First-principles data

According to HSE06 hybrid DFT, the (110) BaAs3 surface (P2_1/c, #14) (thickness t = 9.9 Å) has a calculated band gap of 0.0 eV.

At the WC level, the point defect La_Ba in BaMg2Ga6 (Immm, #71) (1 out of 4) shows a density of states within about 0.4 eV of the Fermi level of 0.326 states/eV per atom.

According to r2SCAN meta-GGA, a neutral Al vacancy (8-fold site) in Ni2AgAl3 (P4/mmm) (24-atom cell) has a mean outward shift of the defect site's first shell of neighbours of -0.001 Å and a largest shift of a host atom of 0.081 Å.

According to DFT (PBEsol), Ag2Cr2TiSe6 (P-31m) has a bulk modulus of 71 GPa.

According to HSE06 hybrid DFT, the point defect W_Ga in chalcopyrite AgGaS2 (I-42d, #122) (1 out of 10) has a substitution energy of 3.1 eV.

According to DFT (PBEsol), the point defect Pt_Mo in MoAl5 (R-3c, #167) (1 out of 8) has a density of states within about 0.4 eV of the Fermi level of 0.314 states/eV per atom.

According to r2SCAN0, the point defect Sb_S (next to 4 Zn) in ordered Cd0.4Zn0.6S (Cm, #8) (1 out of 15) has a calculated gap between filled and empty levels of 0.000 eV.

According to r2SCAN meta-GGA, the point defect Co_Cu (site 5 of 5) in PtCu5 (Cm, #8) (1 out of 30) has a substitution energy of 0.4 eV.

According to rVV10, a 2D slab of Si2Te2I (P-1, #2) (1L nanosheet) has an electron affinity of 3.8 eV.

According to r2SCAN meta-GGA, the (100) surface of HfZr2Cr2N5 (C2/m) (10.4 Å film) has a magnetic moment of 0.6 μB per atom.

According to r2SCAN+rVV10, Cs2Cu2CrTe4 (C2/m) has a magnetic moment of 0.3 μB per atom.

According to SevenNet-l3i5+D3(BJ) (machine-learned potential), ordered In0.75Ga0.25Se0.75S0.25 (Pm, #6) has a lowest optical phonon at the zone centre (negative if imaginary) of 31.35 cm⁻¹.